formula; symmetry; theory; result
rossite (CaV2O6·4H2O); -; r²SCAN; "mean Bader charge (Ca) 1.69 e; mean Bader charge (V) 2.27 e; mean Bader charge (O) -1.12 e; mean Bader charge (H) 0.62 e"
Sc2At2Cl; C2/m, No. 12; r2SCAN+rVV10; "mean Bader charge (Sc) 1.03 e; mean Bader charge (At) -0.63 e; mean Bader charge (Cl) -0.81 e"